Relaxed structures from a DFT study of the reaction Al(C2H5)3* → Al(C2H5)2* + C2H5* on Al-terminated θ-CuAl2(001) precovered with 1.1 hfac per nm²

They can include metastable forms and reference structures, such as a clean host or a free molecule. Learned potentials proposed many of the starting structures, and made any amorphous part.

A slab (Al80C10Cu30F12H2O4), relaxed in rev-vdW-DF2 with the first 60 atoms held:
138
Lattice="13.5152 0 0 0 13.5152 0 0 0 25" pbc="T T F"
Al 2.275 0.068 6
Al 5.474 0.428 6
Al 13.447 2.275 6
Al 3.131 2.635 6
Al 7.681 2.771 6
Al 10.88 3.131 6
Al 5.338 4.978 6
Al 8.537 5.338 6
Al 13.087 5.474 6
Al 2.771 5.834 6
Al 10.744 7.681 6
Al 0.428 8.041 6
Al 4.978 8.177 6
Al 8.177 8.537 6
Al 2.635 10.384 6
Al 5.834 10.744 6
Al 10.384 10.88 6
Al 0.068 11.24 6
Al 8.041 13.087 6
Al 11.24 13.447 6
Cu 0 0 7.218
Cu 9.461 1.352 7.218
Cu 5.406 2.703 7.218
Cu 1.352 4.055 7.218
Cu 10.812 5.406 7.218
Cu 6.758 6.758 7.218
Cu 2.703 8.109 7.218
Cu 12.164 9.461 7.218
Cu 8.109 10.812 7.218
Cu 4.055 12.164 7.218
Al 3.987 0.924 8.435
Al 7.186 1.284 8.435
Al 11.736 1.419 8.435
Al 1.419 1.779 8.435
Al 9.393 3.627 8.435
Al 12.591 3.987 8.435
Al 3.627 4.122 8.435
Al 6.826 4.482 8.435
Al 1.284 6.33 8.435
Al 4.482 6.69 8.435
Al 9.033 6.826 8.435
Al 12.232 7.186 8.435
Al 6.69 9.033 8.435
Al 9.889 9.393 8.435
Al 0.924 9.529 8.435
Al 4.122 9.889 8.435
Al 12.096 11.736 8.435
Al 1.779 12.096 8.435
Al 6.33 12.232 8.435
Al 9.529 12.591 8.435
Cu 0 0 9.653
Cu 9.461 1.352 9.653
Cu 5.406 2.703 9.653
Cu 1.352 4.055 9.653
Cu 10.812 5.406 9.653
Cu 6.758 6.758 9.653
Cu 2.703 8.109 9.653
Cu 12.164 9.461 9.653
Cu 8.109 10.812 9.653
Cu 4.055 12.164 9.653
Al 2.256 0.073 10.805
Al 5.507 0.421 10.796
Al 13.345 2.329 10.822
Al 3.114 2.593 10.75
Al 7.698 2.822 10.818
Al 0.406 8.006 10.778
Al 8.222 8.504 10.768
Al 2.602 10.377 10.817
Al 5.825 10.687 10.777
Al 10.383 10.842 10.838
Al 0.064 11.234 10.832
Al 8.028 13.091 10.809
Al 11.209 13.394 10.751
Al 5.401 4.968 10.935
Al 8.544 5.342 10.922
Al 13.061 5.45 10.856
Al 2.812 5.823 10.874
Al 10.772 7.661 10.891
Al 4.977 8.107 10.895
Al 10.756 3.181 10.989
Cu 10.818 5.41 12.032
Cu 13.49 0.045 12.132
Cu 9.422 1.361 12.105
Cu 5.426 2.7 12.096
Cu 8.12 10.829 12.12
Cu 4.041 12.17 12.098
Cu 1.329 4.093 12.167
Cu 6.748 6.71 12.183
Cu 2.716 8.089 12.17
Cu 12.156 9.429 12.174
Al 11.653 1.376 13.049
Al 1.519 1.774 13.031
Al 3.622 4.08 13.026
Al 1.007 6.514 13.049
Al 4.231 9.927 13.031
Al 3.978 0.917 13.053
Al 7.182 1.27 13.11
Al 6.733 9.045 13.076
Al 9.83 9.305 13.073
Al 0.922 9.565 13.103
Al 12.031 11.769 13.087
Al 1.749 12.063 13.088
Al 6.33 12.274 13.073
Al 9.546 12.624 13.105
Al 8.975 6.838 13.29
Al 6.822 4.346 13.428
Al 12.721 4.332 13.448
Al 4.497 6.967 13.463
Al 11.918 7.176 13.516
Al 9.452 4.097 13.812
O 12.045 2.707 14.22
O 4.255 5.277 14.305
O 9.567 5.83 14.739
C 11.036 3.527 15.002
C 5.492 4.839 15.015
O 4.889 7.793 15.016
C 10.948 6.143 15.121
C 11.768 4.854 15.2
F 4.212 2.832 15.362
C 6.118 5.905 15.836
C 5.791 7.212 15.826
F 10.331 1.45 15.936
F 7.217 9.106 15.887
C 5.071 3.728 15.969
H 12.448 4.854 16.068
C 10.748 2.724 16.247
F 10.17 8.055 16.314
F 6.144 3.025 16.398
C 10.891 6.901 16.429
H 6.906 5.569 16.514
C 6.507 8.217 16.691
F 12.149 7.255 16.82
F 9.756 3.303 16.963
F 11.816 2.575 17.073
F 4.407 4.162 17.065
F 5.647 8.976 17.402
F 10.339 6.202 17.452
F 7.39 7.668 17.537
